First-principles data

Crystal; Symmetry; System; Theory; WF [eV]
TiAg3; Pm-3m; (111) surface, 9.4 Å film; LDA; 4.41